First-principles data

| formula | symmetry | system | method | result |
|---|---|---|---|---|
| Al<sub>4</sub>Te<sub>3</sub>Se<sub>3</sub> | Cm | - | HSE | calculated E<sub>g</sub>^dir 3.126 eV |
| CsRbV<sub>2</sub>F<sub>8</sub> | P4/nmm | - | PBE+U | atomic volume 17.4 Å³/atom |
| Ga<sub>3</sub>Al<sub>5</sub>PAs<sub>7</sub> | R3m | at 1.5 GPa | PET-OMat-S (machine-learned potential) | atomic volume 22.8 Å³/atom |
| Pb2 Sb4 Si1 Sn1 | No. 82 | - | r²SCAN | unit-cell parameter a 8.356 Å; cell length c 6.497 Å; crystallographic density D<sub>x</sub> 7.675 g/cm^3; mean distance to the closest neighbouring atom 2.927 Å; distance from antimony to the closest atom in its first coordination shell 2.791 Å; longest Sb–X distance (X = first-shell neighbor) 3.289 Å |
| SrLa<sub>2</sub>Pd<sub>9</sub> | R-3m | - | GGA-PBEsol | atomic volume 18.7 Å³/atom |
| InS | - | sheet | GGA-PBEsol | ionisation energy 6.42 eV |
| Na2Li2SrP2 | R-3m | - | MACE-MPA-0 (machine-learned potential) | lowest zone-center optical phonon frequency (negative if imaginary) 93.79 cm⁻¹ |
| Co<sub>2</sub>SiGe | P2<sub>1</sub> | - | SevenNet-0 (machine-learned potential) | G<sub>VRH</sub> 66.55 GPa; Hill-averaged Young's modulus 177.2 GPa; Poisson's ratio from the Hill-averaged bulk and shear moduli 0.332; longitudinal wave velocity of the polycrystalline aggregate 5.827 km/s; shear sound speed (polycrystalline) 2.924 km/s; θ<sub>D</sub> from elastic constants 430.6 K |